{"formula": "Ga2O3 in the amorphous state", "case": "O atom (bonded to 3 Ga; 2.79 Å from the defect) at an O vacancy (charge 0; the missing O was bonded to 4 Ga; nearest metals Ga at 1.2 Å, Ga at 1.7 Å, Ga at 2.2 Å, Ga at 2.5 Å and Ga at 3.5 Å)", "xc": "LAK on r²SCAN geometries", "remark": "such values missed their lab check; a learned potential made the glass", "electric quadrupole coupling constant C_Q of the O-17 nucleus [MHz]": 5.32}
{"formula": "As1 Ga1", "case": "Sb_{Ga}, total magnetic moment 1 μB for q = +1 and 0 μB for q = 0", "xc": "HSE06 + one-dimensional multiphonon theory", "remark": "such values missed their lab check badly, and real capture can be far faster", "direct nonradiative multiphonon electron capture cross section at T = 300 K, initial charge state +1 [cm²]": 1.4e-13, "direct nonradiative multiphonon electron capture cross section at T = 150 K, initial charge state +1 [cm²]": 1.3e-13, "direct nonradiative multiphonon electron capture cross section at T = 450 K, initial charge state +1 [cm²]": 1.2e-13, "electron capture coefficient C_n at 300 K by direct multiphonon capture, initial charge state +1 [cm³/s]": 6.6e-06, "E_σ for electron capture near 300 K, initial charge state q = +1 [eV]": 0.00}
{"formula": "iridium cluster (6 atoms) on α-phase Al2O3(0001) (fluorinated, 15.3 μ-F per nm²)", "case": "unreacted adsorbed state", "xc": "rev-vdW-DF2", "remark": "the same calculation in r2SCAN+rVV10 missed its lab check; the flat form isn't level", "energy of the non-flat (heaped or upright) geometry referenced to the flat-lying geometry [eV]": -0.26}
{"formula": "(0001) surface of β-Si3N4 terminated by NH2 (6.0 nm⁻²) and NH (6.0 nm⁻²)", "case": "etch step (*N)2(*NH)Ge(NH2) + HF(g) + H2O(g) → (*N)2(*NH)GeF + H2O(g) + NH3(g) (HF replacing NH2, with H2O as the proton's relay; Ge in place of the reacting Si atom), 1.50 nm² surface cell", "xc": "HSE06-D3(BJ)//r²SCAN+rVV10", "remark": "not checked against measurements", "E_coads (both molecules before reaction, negative when bound) [eV]": -1.42}
{"formula": "Ga3AlP4", "sg": "P-43m", "case": "Cr on Ga's site, an ordered alloy", "xc": "hybrid DFT (HSE06)", "remark": "less sure for a partly filled d or f shell; a charge may not be stable; this method missed its lab check", "E(−1/−2) - E_VBM [eV]": 2.05, "E_CBM - E(−1/−2) [eV]": 0.24}
{"formula": "F diffusion along the Σ11 (113)[1-10] symmetric tilt grain boundary in fcc Rh", "xc": "RPBE", "remark": "the same calculation in r2SCAN missed its lab check", "ΔE for moving the solute from its most stable bulk Rh site to the segregation site (negative = downhill) [eV]": -0.73}
{"formula": "H substituted for one Si atom 0.3 Å below the Si-terminated C49-TiSi2(021) surface", "case": "axes a < c < b, H sits at the side of the vacancy, whose formation is included", "xc": "r²SCAN+rVV10 on rescaled rev-vdW-DF2 geometries", "remark": "the same calculation in rev-vdW-DF2 missed its lab check on pure metals; the real surface would probably be partly covered by its own adatoms", "defect formation energy of substitutional H at Si site, referenced to gaseous ½ H2 and elemental solid Si [eV]": 0.35, "ΔE_seg (this site minus the equivalent site at 5.1 Å depth) [eV]": -1.53}
{"formula": "rhombohedral LaAlO3", "sg": "R-3c", "case": "N on O's site next to interstitial H, in its lowest form at each charge", "xc": "DD-r²SCAN", "remark": "the pair may not be bound; not checked against measurements", "E(0/−2) - E_VBM [eV]": 5.67}
{"formula": "monoclinic HfO2", "sg": "P21/c", "case": "Ta on Hf's site next to interstitial N, charge -3, spin 1/2, about C1 symmetry, nucleus: Hf with 7 O at 2.03 to 2.60 Å and 1 N at 2.23 Å, 3.42 Å from the atom with the most spin", "xc": "r²SCAN on HSE06 geometries", "remark": "hardly checked against measurements for such a metal; the isotropic part lacks core polarization", "isotropic hyperfine coupling constant of ¹⁷⁷Hf [MHz]": 94.3, "¹⁷⁷Hf anisotropic hyperfine parameter b (A∥ = a + 2b) [MHz]": -0.78}
{"formula": "4H-SiC(0001), with one OH on each top Si atom", "case": "ordered monolayer of the aminosilane C15H33NSi (O-H* + R-SiMe2(NMe2) → O-SiMe2R* + HNMe2, R = undec-10-enyl), 2.44 molecules per nm², 1 per cell", "xc": "rev-vdW-DF2", "remark": "this kind of calculation missed its lab check; on the hexagonally stacked one of this polytype's two terraces; such tilts were far too large", "cant angle of the chains from the surface normal [deg]": 62}
{"formula": "hydroxylated α-cristobalite SiO2(101) with 4.9 single silanols per nm²", "case": "reaction O-Cu(acac)* + HCOOH → O-Cu(O2CH)* + Hacac (co-reactant's ligand exchange; following O-H* + Cu(acac)2 → O-Cu(acac)* + Hacac; the grafted Cu is bonded to one O of the surface), 1.63 nm² surface cell", "xc": "r²SCAN+rVV10", "transition-state interatomic distance of the H–O bond made in the reaction [Å]": 1.15, "transition-state interatomic distance of the Cu–O bond made in the reaction [Å]": 2.02, "d(O–H) at the TS (bond cleaved) [Å]": 1.29, "transition-state interatomic distance of the Cu–O bond broken in the reaction, smaller of two values [Å]": 1.95, "TS bond length of the longer of the two Cu–O bonds that are cleaved [Å]": 1.99, "lower limit of the transition-state imaginary frequency [1/cm]": 840}
{"formula": "reaction Cu(cyclo[CCH2CH2CHCHCH2CH2CH])(hfac)* → Cu(hfac)* + cyclo[CCH2CH2CHCHCH2CH2CH]* on Al/Cu-terminated θ-CuAl2(101)", "case": "hfac: hexafluoroacetylacetonate", "xc": "RPBE//rev-vdW-DF2", "remark": "the saddle has no imaginary mode on a rigid slab; the barrier may be too low, as DFT didn't follow the whole path", "forward barrier E_a,fwd, referenced to the adsorbed reactant [eV]": 0.04}